Computed values

Calculations on W2Be2SiC4 [R-3m] with HSE06 yield a net moment of 0.00 μB per atom.
Calculations on half-Heusler ZrIrAs with r2SCAN yield a bulk modulus of 170 GPa.
Calculations on LiPd$_{2}$Be$_{13}$B$_{2}$ (lithium palladium beryllium boride) [Amm2] with r2SCAN yield a volume of 8.6 Å³ per atom.
Calculations on MoGeSi [P4/nmm] (gap: HSE06, wavelength: 365, period: 100, width: 30, height: 150) with an index that was given by hand (remark: a lower bound, with an index that was given by hand) yield a wire-grid extinction ratio at 365 nm of 67.6 dB.
Calculations on Hf2Ti2N3 [C2/m] with r2SCAN yield an energy of formation of -1.75 eV per atom.
With r2SCAN, we obtain for Y$_{2}$Ti$_{3}$O$_{9}$ (yttrium titanium oxide) [P2$_{1}$2$_{1}$2$_{1}$] a density of 4.71 g/cm³ and an energy above competing phases of 47 meV/atom.
With r²SCANh, we obtain for LuScAl$_{2}$O$_{6}$ (lutetium scandium aluminum oxide) [Pmc2$_{1}$] a theoretical least direct gap of 6.17 eV, a density of 6.43 g/cm³ and an energy above competing phases of 31 meV/atom.
Calculations on FeCoB2 [Pmc21] with r²SCAN, at 300 K with vibrations yield a volume at 300 K with vibrations by r2SCAN of 7.89 Å³ per atom.
Calculations on GaAsSe$_{4}$ [I$\bar{4}$] (temperature: 900, bands: hse06, carriers: electrons, doping: 19) with AMSET without the carriers' screening of phonons (r²SCAN's bands fitted to HSE06's, with spin-orbit coupling) yield a Seebeck coefficient with 10¹⁹ electrons per cm³ at 900 K by AMSET of -358 μV/K, a peak power factor with electrons at 900 K by AMSET of 4.7 μW/(cm K²), a peak power factor with electrons at 900 K by AMSET along the best axis of 5.5 μW/(cm K²), a ratio of the best axis's peak power factor with electrons at 900 K by AMSET to the worst axis's at that doping of 1.3 and a peak figure of merit with electrons at 900 K for an assumed lattice of 0.35.
With HSE06, we obtain for Pb$_{7}$Sb$_{2}$F$_{20}$ [P2$_{1}$/m] a theoretical least direct gap of 5.81 eV and a theoretical band gap with spin-orbit coupling of 5.41 eV.
Calculations on Sr$_{8}$BiSb$_{3}$Se$_{2}$ [C2] with r²SCAN+rVV10 yield an energy of formation of -1.54 eV per atom.
With r²SCAN+rVV10, we obtain for NH4In4I5 [Cmm2] a density of 4.85 g/cm³, an energy above competing phases of 27 meV/atom and a cohesive energy of 2.77 eV/atom.
With r2SCAN, we obtain for intermetallic Ta$_{5}$Nb$_{4}$Ni$_{28}$ [P2$_{1}$/m] a shear modulus of 86 GPa and a Young's modulus of 229 GPa.
With r²SCAN, harmonic, we obtain for Ag$_{2}$Zn$_{2}$ThSiO$_{4}$(AsO$_{4}$)$_{2}$ [I4$_{1}$/acd] a lowest optical phonon at Γ (negative if imaginary) by r2SCAN of 48 cm⁻¹, a highest phonon at Γ without the LO shift by r2SCAN of 960 cm⁻¹, a lowest phonon among the waves that double the cell (negative if imaginary) by r2SCAN of 45 cm⁻¹, a most imaginary phonon (negative, or 0 if there is none) by r2SCAN of 0 cm⁻¹, a top of the phonon spectrum by r2SCAN of 961 cm⁻¹ and a mean phonon frequency by r2SCAN of 360 cm⁻¹.
Calculations on Ba$_{3}$Mg$_{2}$As$_{2}$F$_{4}$ [I4/mmm] with HSE06 yield a theoretical band gap of 2.29 eV.
Calculations on a NbTeI$_{3}$(11$\bar{1}$) slab [P2/c] with r²SCAN+rVV10 yield a surface energy of 0.20 J/m².